[r2SCAN ΔSCF on r2SCAN+rVV10 geometries] amorphous InGaZnO4 with 6.9 OH per nm², surface Ga atom (bonded to 3 O, and to F of the adsorbate; 1.4 Å below the adsorbate-free surface's top heavy atom) beside intact adsorbed BF3, coverage 0.86 per nm² (remark: its lab check passed, but had no case like this; one small patch, and a learned potential made the glass; the surface is metastable, as it has a lower form; partly dissociated, with a bond stretched by over 18%; its calibration, in a metal, may not carry over; a bond of the surface opens): Ga 2p3/2 XPS binding energy referred to the vacuum level of the surface before adsorption and calibrated to a single measured peak = 1122.77 eV
[PBEsol ΔSCF on r2SCAN+rVV10 geometries] bare β-Ga2O3(010), surface Ga atom (bonded to 5 O; 1.7 Å below the adsorbate-free surface's top heavy atom) beside the adsorbed product of the step HfCl4 → HfCl3* + Cl*, coverage 0.73 per nm² (remark: its lab check passed, but had no case like this; the surface is metastable, as it has a lower form; its calibration, in a metal, may not carry over; the product may have lower forms): Ga 2p3/2 XPS binding energy referred to the vacuum level of the surface before adsorption and calibrated to a single measured peak = 1123.64 eV
[r2SCAN ΔSCF on r2SCAN+rVV10 geometries] bare GaN(10-10), surface Ga atom (bonded to 3 N, and to O of the adsorbate; level with the adsorbate-free surface's top heavy atom) beside the adsorbed product of the step MoO2Cl2 → MoO2Cl* + Cl*, coverage 1.01 per nm² (remark: its lab check passed, but had no case like this; its calibration, in a metal, may not carry over; the product may have lower forms): Ga 2p3/2 XPS binding energy referred to the vacuum level of the surface before adsorption and calibrated to a single measured peak = 1121.72 eV